Simulation summary

When H2 adsorbed on Ru(0001) precovered with 5.9 C2H5 per nm² (1.02 nm² cell) is calculated with rev-vdW-DF2 (remark: a stray imaginary mode, so a lower structure may lie near; an adsorbed state may be short-lived), the r(H–H) within the adsorbate is 0.75 Å.
When H2 on O-precovered Ir(111) (5.8 O/nm²) (periodic surface cell of 1.03 square nanometres) is calculated with rev-vdW-DF2 (remark: a stray imaginary mode, so a lower structure may lie near; an adsorbed state may be short-lived; only a state on top of the layer, and a chemisorbed one may have been missed), the r(H–H) within the adsorbate is 0.76 Å.
When H2 adsorbed on Si-terminated t-WSi2(112) is calculated with rev-vdW-DF2, the r(H–H) within the adsorbate is 0.75 Å.